First-principles data

formula	space group	theory	result
Rb$_{2}$TlAlCl$_{6}$	P2$_{1}$/c	r2SCAN+rVV10	nearest-neighbour bond length d(Al–Cl) 2.33 angstrom; nearest-neighbour bond length d(Tl–Cl) 3.05 angstrom; nearest-neighbour bond length d(Rb–Cl) 3.25 angstrom
Ba$_{3}$NdInS$_{6}$	R$\bar{3}$c	r2SCAN+rVV10	nearest-neighbour bond length d(In–S) 2.64 angstrom; nearest-neighbour bond length d(Nd–S) 2.84 angstrom; nearest-neighbour bond length d(Ba–S) 3.16 angstrom